Computed values

crystal; symmetry; method; remark; result
Ti2TaNbW4 intermetallic; P2/m, monoclinic; PBEsol; without LO-TO splitting; highest-frequency Γ mode without LO–TO splitting 271 cm-1
BaCaAl8; C2/m; PET-OMAD-S (machine-learned potential); doubtful; enthalpy of formation -0.2 eV atom⁻¹